Calculated properties

* MoTe2, doped with 10^15.8 cm⁻³ Sb, grown at 800 °C with anion share 0: VASP (PBEsol) (remark: an upper limit) log10 of the compensating charge density in cm⁻³ 12
* 10^17.3 cm⁻³ Be-doped GaAs from growth at 500 °C and anion share 0.65: our DFT code (r²SCAN) (remark: an upper limit) log10 of the compensating charge density in cm⁻³ 12
* 10^17 cm⁻³ Ta-doped WS2 from growth at 900 °C and anion share 0: VASP (PBEsol with hybrid band edges) (remark: an upper limit) log10 of the compensating charge density in cm⁻³ 12
* Ga-doped Ge (10^20.02 cm⁻³) grown at 650 °C: HSE (25% exact exchange in Si, 33% in Ge) defect energies with mass action (remark: an upper limit) log10 of the compensating charge density in cm⁻³ 12
* WSe2, doped with 10^20.56 cm⁻³ Nb, grown at 800 °C with anion share 0.3: our DFT code (r²SCAN) (remark: an upper limit) log10 of the compensating charge density in cm⁻³ 12
* boron-doped diamond (C) with [B] = 10^18.5 cm⁻³ grown at 1700 °C: our DFT code (r²SCAN) (remark: an upper limit) log10 of the compensating charge density in cm⁻³ 12
* zinc-doped GaSb with a dopant concentration of 10^19.26 cm⁻³, annealed at 350 °C after growth at 415 °C, an anion share of 0.55 and a hydrogen partial pressure of 10^−4 bar: HSE (33% exact exchange) defect energies in mass action (remark: an upper limit) log10 of the compensating charge density in cm⁻³ 12
* Ga-doped (10^17.2 cm⁻³) SiGe with x_Ge = 5% and a growth temperature of 450 °C: VASP (PBEsol) (remark: an upper limit) log10 of the compensating charge density in cm⁻³ 12
* 10^16.3 cm⁻³ Na-doped SnO from growth at 300 °C and anion share 1: our DFT code (r²SCAN) (remark: an upper limit) log10 of the compensating charge density in cm⁻³ 12
* P-doped CuInSe2 (10^18 cm⁻³) grown at 600 °C with an anion share of 1 and a Cu share of 0.8: VASP (PBEsol with hybrid band edges) log10 of the compensating charge density in cm⁻³ 20.41, supersaturation (μ − μ_sat) 0.147 eV
* beryllium-doped BAs containing 15 mol% BP, with a dopant concentration of 10^18.83 cm⁻³, after growth in 10^−1 bar of hydrogen at 900 °C and anion share 0 followed by annealing at 600 °C: VASP (PBEsol) (remark: an upper limit) log10 of the compensating charge density in cm⁻³ 12
* WS2-based alloy (WSe2 fraction: 50%, dopant: Nb, doping level: 10^20.66/cm³, growth temp.: 650 °C, anion share: 0.7): VASP (PBEsol with hybrid band edges) (remark: an upper limit) log10 of the compensating charge density in cm⁻³ 12
* 10^17.55 cm⁻³ Zn-doped AlSb from growth at 400 °C and anion share 0.3: our DFT code (r²SCAN) (remark: an upper limit) log10 of the compensating charge density in cm⁻³ 12
* beryllium-doped BAs with a dopant concentration of 10^18.8 cm⁻³, annealed at 575 °C after growth at 900 °C, an anion share of 0.5 and a hydrogen partial pressure of 10^−3 bar: HSE06 (33% exact exchange in cubic BN) defect energies in mass action (remark: an upper limit) log10 of the compensating charge density in cm⁻³ 12
* sodium-doped SnSe with a dopant concentration of 10^18.15 cm⁻³, annealed at 275 °C after growth at 400 °C, an anion share of 1 and a hydrogen partial pressure of 10^−2.5 bar: VASP (PBEsol) (remark: an upper limit) log10 of the compensating charge density in cm⁻³ 12
* zinc-doped GaAs with a dopant concentration of 10^17 cm⁻³, annealed at 600 °C after growth at 1000 °C, an anion share of 0.37 and a hydrogen partial pressure of 10^−4 bar: HSE (33% exact exchange) defect energies in mass action (remark: an upper limit) log10 of the compensating charge density in cm⁻³ 12